[transition-state theory on r²SCAN+rVV10] α-cristobalite SiO2(101) with 4.9 single silanols per nm², reaction O-SiH3* + HCOOH → O-SiH2(O2CH)* + H2 (co-reactant's ligand exchange; following O-H* + SiH3(NiPr2) → O-SiH3* + HNiPr2; the grafted Si is bonded to one O of the surface), 1.63 nm² cell (remark: this method missed its lab check on barriers): log10 of the rate of crossing the barrier in s⁻¹ (from the gas at 1 Torr, per free site, 100 °C) = -5.1, log10 of the rate of crossing the barrier in s⁻¹ (from the gas at 1 Torr, per free site, 200 °C) = -4.1, log10 of the rate of crossing the barrier in s⁻¹ (from the gas at 1 Torr, per free site, 300 °C) = -3.3, log10 of the rate of crossing the barrier in s⁻¹ (from the gas at 1 Torr, per free site, 400 °C) = -2.8, log10 of the rate constant of crossing the barrier in s⁻¹ (from the adsorbed state, 100 °C) = -3.5, log10 of the rate constant of crossing the barrier in s⁻¹ (from the adsorbed state, 200 °C) = -0.4
[transition-state theory on r²SCAN+rVV10] chlorine-covered (111) surface of silicon, reaction SiH4(g) + Cl* → SiH3* + HCl(g) (exchange with a surface group; the two bonds swap partners) at a surface Si atom, lateral cell size 1.15 nm² (remark: not checked against measurements; a lower path may exist): log10 of the rate of crossing the barrier in s⁻¹ (from the gas at 1 Torr, per free site, 400 °C) = -26.5, log10 of the rate of crossing the barrier in s⁻¹ (from the gas at 1 Torr, per free site, 600 °C) = -19.6, log10 of the rate of crossing the barrier in s⁻¹ (from the gas at 1 Torr, per free site, 800 °C) = -15.3, log10 of the rate of crossing the barrier in s⁻¹ (from the gas at 1 Torr, per free site, 1000 °C) = -12.3
[transition-state theory on HSE06-D3(BJ)//r²SCAN+rVV10 with a ωB97M-V cluster correction] hydrogen-passivated (2×1) reconstruction of the germanium (001) surface, outside the reaction site, reaction GeH3SiH3(g) → GeH3* + SiH3* (dissociative adsorption) at the two atoms of one dimer (bare Ge and bare Ge), lateral cell area of 2.56 nm² (remark: r2SCAN+rVV10 missed its lab check on barriers): log10 of the rate of crossing the barrier in s⁻¹ (from the gas at 1 Torr, per free site, 300 °C) = 1.7, log10 of the rate of crossing the barrier in s⁻¹ (from the gas at 1 Torr, per free site, 400 °C) = 1.6, log10 of the rate of crossing the barrier in s⁻¹ (from the gas at 1 Torr, per free site, 500 °C) = 1.6, log10 of the rate constant of crossing the barrier in s⁻¹ (from the adsorbed state, 300 °C) = 7.5, log10 of the rate constant of crossing the barrier in s⁻¹ (from the adsorbed state, 400 °C) = 8.2, log10 of the rate constant of crossing the barrier in s⁻¹ (from the adsorbed state, 500 °C) = 8.7